amorphous SiO2 with 4.1 OH per nm², reaction Mo(CO)6 → Mo(CO)5* + CO at a full inhibitor layer of 1,2,4-triazole (bound by triazole + OH* → C2H2N3* + H2O; 3.4 per nm²), 1.45 nm² cell, gas at 10 Pa
functional: transition-state theory on r2SCAN+rVV10
remark: not checked against measurements; one patch of a glass that a learned potential made; the slab has a lower form; with estimated vibrations
log10 of the prefactor of the reaction from the adsorbed state in s⁻¹ (250 °C): 12.1
log10 of the rate constant of the reaction from the adsorbed state in s⁻¹ (250 °C): -5.0

amorphous HfO2 with 6.7 OH per nm², reaction [CH3O3S]* + HfCl4 → Cl* + [CH3O3S]HfCl3* at a full inhibitor layer of methanesulfonic acid (bound by MeSO3H + OH* → CH3SO3* + H2O; 4.2 per nm²), 1.19 nm² cell, gas at 10 Pa
functional: transition-state theory on r2SCAN+rVV10
remark: not checked against measurements; from a constrained structure, not a true saddle; one patch of a glass that a learned potential made; the constraint may raise the top; with estimated vibrations
log10 of the prefactor of the reaction from the adsorbed state in s⁻¹ (250 °C): 13.1

clean TiN(100), reaction SiMe3(NHSiMe3) → hmds* + H* (by N-H scission, with the H going to the surface's N; SiMe3(NHSiMe3) = hexamethyldisilazane), 1.16 nm² periodic slab, gas held at 10 Pa
functional: transition-state theory on r2SCAN+rVV10
remark: this method missed its lab check on sticking probabilities; with estimated vibrations
log10 of the prefactor of the reaction from the adsorbed state in s⁻¹ (250 °C): 11.4
log10 of the rate constant of the reaction from the adsorbed state in s⁻¹ (250 °C): 3.9

bare (0001) face of ruthenium, reaction [C2H3O2]* + Ru(chd)(CO)3 → [C2H3O2]Ru(chd)(CO)2* + CO (Ru(chd)(CO)3 = tricarbonyl(1,3-cyclohexadiene)ruthenium) at a full inhibitor layer of acetic acid (bound by AcOH → C2H3O2* + ½ H2; 7.6 per nm²), less one molecule per cell,, 1.57 nm² periodic slab, gas held at 10 Pa
functional: transition-state theory on r2SCAN+rVV10
remark: not checked against measurements; from a constrained structure, not a true saddle; with estimated vibrations
log10 of the prefactor of the reaction from the adsorbed state in s⁻¹ (250 °C): 10.2
log10 of the rate constant of the reaction from the adsorbed state in s⁻¹ (250 °C): -11.5